Simulation summary

Within RPA@PBEsol, VZrRuN2 (space group R3m) (remark: doubtful: it includes the strain energy of another functional's geometry) is found to have a formation energy per atom of -0.70 eV per atom.

Within SevenNet-l3i5 (machine-learned potential), In4Mn4WCr3Mo4 (space group P-43m) is found to have a formation energy per atom of 0.27 eV per atom.